DFT results

crystal & case & theory & remark & result \\
\hline
CoCp2 adsorbed on W(110), with half a layer of O in threefold hollows (2×1) & coverage 0.88 per nm², intact & r2SCAN+rVV10 & - & deformation energy of the surface 0.03 eV; deformation energy of the adsorbate 0.13 eV; interaction energy of the deformed adsorbate and surface -1.49 eV; nonlocal dispersion term of the adsorption energy -0.57 eV \\
InMe3 adsorbed on α-cristobalite SiO2(101) with 4.9 Cl per nm² & coverage 0.61 per nm², intact & r2SCAN+rVV10 & - & deformation energy of the surface 0.01 eV; deformation energy of the adsorbate 0.01 eV; interaction energy of the deformed adsorbate and surface -0.48 eV; nonlocal dispersion term of the adsorption energy -0.34 eV \\
Sn(NMe2)4 adsorbed on hydroxylated rutile SnO2(110), with 4.7 terminal OH and 4.7 bridging OH per nm² & coverage 0.78 per nm², intact & r2SCAN+rVV10 & at best metastable, as a reacted form is lower in r2SCAN+rVV10 & deformation energy of the surface 0.25 eV; deformation energy of the adsorbate 0.19 eV; interaction energy of the deformed adsorbate and surface -1.45 eV; nonlocal dispersion term of the adsorption energy -0.64 eV \\
BCl3 on GaAs(100)-(2×2) terminated by As-S dimers & coverage 0.78 per nm², intact & r2SCAN+rVV10 & - & deformation energy of the surface 0.21 eV; deformation energy of the adsorbate 0.95 eV; interaction energy of the deformed adsorbate and surface -1.80 eV; nonlocal dispersion term of the adsorption energy -0.31 eV; zero-point energy change on adsorption 0.00 eV; highest harmonic wavenumber of the adsorbate 795 cm-1 \\